First-principles data

GaAl2P3 [Pm], S substituting for P (site 4 of 6), 1 in 12 / AK13 / theoretical largest gap near EF 2.497 eV / theoretical highest occupied to lowest unoccupied eigenvalue gap 0.000 eV
Ba2InSbO6 [Fm-3m], germanium on the indium site, 1 in 4 / GAM / theoretical largest gap near EF 0.401 eV / theoretical highest occupied to lowest unoccupied eigenvalue gap 0.000 eV